Simulation summary

compound & space group & method & remark & excess enthalpy over a mechanical mixture of Cm GeSiN$_{2}$O and Cm GeHfN$_{2}$O [meV/atom] \\
\hline
Ge$_{2}$HfSiN$_{4}$O$_{2}$ & P1, triclinic & DFT (PBEsol) & doubtful: the cell and its end members may not have kept one structure & 31.71 \\